Computed values

reaction Ir(acac)(CO)2(g) + 3 (CH3)2NNH2(g) → Ir(s) + 3 CH3NCH2(g) + 3 HCN(g) + 4 CO(g) + 13/2 H2(g), acac: acetylacetonate
functional: CCSD(T) with measured sublimation enthalpies
enthalpy change of the reaction at 298 K: 6.39 eV

reaction 2 Al(CH3)3(g) + MoO2I2(g) → Mo(s) + 2 AlI(g) + 2 CO(g) + H2(g) + 4 CH4(g)
functional: CCSD(T) with measured sublimation enthalpies
enthalpy change of the reaction at 298 K: 1.37 eV

reaction Ru(EtCp)2(g) + SiH4(g) → RuSi(s) + 2 cyclo[C(CHCH3)CHCHCHCH](g) + 3 H2(g)
functional: CCSD(T) with measured sublimation enthalpies and rev-vdW-DF2's formation energy of the solid
enthalpy change of the reaction at 298 K: 1.29 eV

reaction Ru(CH3)Cp(CO)2(g) + 6 NH3(g) → Ru(s) + 6 HCN(g) + 2 CO(g) + 10 H2(g)
functional: ωB97M-V with measured sublimation enthalpies
remark: this method missed its lab check
enthalpy change of the reaction at 298 K: 11.22 eV

reaction Rh(hfac)(CO)2(g) + 5/4 O2(g) → Rh(s) + CF3CHO(g) + 3/2 CF2O(g) + 1/2 CO2(g) + 3 CO(g), hfac: hexafluoroacetylacetonate
functional: ωB97M-V with measured sublimation enthalpies
remark: this method missed its lab check
enthalpy change of the reaction at 298 K: -3.79 eV

reaction Ni(iPr-dad)2(g) + Al(C2H5)3(g) → NiAl(s) + 4 CH3CCH(g) + 3 C2H4(g) + 4 HCN(g) + 15/2 H2(g), iPr-dad: 1,4-diisopropyl-1,4-diazabutadiene
functional: ωB97M-V with measured sublimation enthalpies and rev-vdW-DF2's formation energy of the solid
remark: this method missed its lab check
enthalpy change of the reaction at 298 K: 14.70 eV

reaction Al(CH3CH(CH2)CH3)3(g) + RhH(PF3)4(g) → RhAl(s) + 3 CH3C(CH2)CH3(g) + 4 PF3(g) + 2 H2(g)
functional: CCSD(T) with measured sublimation enthalpies and rev-vdW-DF2's formation energy of the solid
enthalpy change of the reaction at 298 K: 1.65 eV

reaction TiCl4(g) + 14/3 Al(CH3)2Cl(g) + 7/2 H2(g) → TiAl(s) + 7/3 Al(CH3)Cl2(g) + 4/3 AlCl3(g) + 7 CH4(g)
functional: ωB97M(2) with measured sublimation enthalpies and rev-vdW-DF2's formation energy of the solid
remark: the same calculation in ωB97M-V missed its lab check
enthalpy change of the reaction at 298 K: -4.48 eV